DFT results

Crystal	Space group	Method	Result
Al7C3N3	P63mc, #186	r2SCAN	particle elongation (Gibbs–Wulff construction) 1; flatness of the Wulff polyhedron 1.22; Wulff area ratio A_{hkl}/A_total for the dominant form 60 %; mean surface energy of the equilibrium morphology 1.397 J m⁻²; formation energy of a 5-nanometer particle -0.623 eV per atom
tantalum gallium boride (Ta4GaB)	P4/mcc, #124	r2SCAN	particle elongation (Gibbs–Wulff construction) 1.01; flatness of the Wulff polyhedron 1; Wulff area ratio A_{hkl}/A_total for the dominant form 29 %; mean surface energy of the equilibrium morphology 2.94 J m⁻²; formation energy of a 5-nanometer particle -0.150 eV per atom; Wulff crystal sphericity 0.97
WC-type ZrSe	-	r2SCAN	particle elongation (Gibbs–Wulff construction) 1; flatness of the Wulff polyhedron 1; mean surface energy of the equilibrium morphology 1.461 J m⁻²; formation energy of a 5-nanometer particle -1.324 eV per atom; Wulff crystal sphericity 0.96
Zn2Sn2Sb3N	C2	r2SCAN+rVV10	particle elongation (Gibbs–Wulff construction) 1.05; flatness of the Wulff polyhedron 1.075; Wulff area ratio A_{hkl}/A_total for the dominant form 24 %; mean surface energy of the equilibrium morphology 0.58 J m⁻²; formation energy of a 5-nanometer particle 0.144 eV per atom; Wulff crystal sphericity 0.94
gallium titanium oxide (Ga4TiO8)	C2/m, #12	r2SCAN	particle elongation (Gibbs–Wulff construction) 1.04; flatness of the Wulff polyhedron 1.4; Wulff area ratio A_{hkl}/A_total for the dominant form 35 %; mean surface energy of the equilibrium morphology 1.17 J m⁻²; formation energy of a 5-nanometer particle -2.257 eV per atom; Wulff crystal sphericity 0.89
MnNi4	I4/m	r2SCAN+rVV10	particle elongation (Gibbs–Wulff construction) 1.01; flatness of the Wulff polyhedron 1; mean surface energy of the equilibrium morphology 2.50 J m⁻²; formation energy of a 5-nanometer particle 0.107 eV per atom; Wulff crystal sphericity 0.95
stannite CuZn2InS4	I-42m, #121	r2SCAN+rVV10	particle elongation (Gibbs–Wulff construction) 1.06; flatness of the Wulff polyhedron 1; Wulff area ratio A_{hkl}/A_total for the dominant form 54 %; mean surface energy of the equilibrium morphology 0.71 J m⁻²; formation energy of a 5-nanometer particle -0.683 eV per atom; Wulff crystal sphericity 0.926
Li-Eu-In compound Li4EuIn	F-43m, #216	r2SCAN	particle elongation (Gibbs–Wulff construction) 1; flatness of the Wulff polyhedron 1; mean surface energy of the equilibrium morphology 0.476 J m⁻²; formation energy of a 5-nanometer particle -0.125 eV per atom